[transition-state theory on HSE06-D3(BJ)//r²SCAN+rVV10] amorphous SiO2 with 4.1 OH per nm², reaction RuCpEt(CO)2 → Ru(C5H5)Et(CO)* + CO (RuCpEt(CO)2 = dicarbonyl(cyclopentadienyl)(ethyl)ruthenium) at a full inhibitor layer of (dimethylamino)trimethylsilane (bound by SiMe3(NMe2) + H* → SiC3H9* + C2H7N; 2.8 per nm²), less one molecule per cell,, 1.45 nm² cell, gas at 10 Pa (remark: not checked against measurements; one patch of a glass that a learned potential made; the slab has a lower form; with estimated vibrations): decadic logarithm of the rate coefficient in s⁻¹ for reaction out of the adsorbed state at 250 °C = -10.6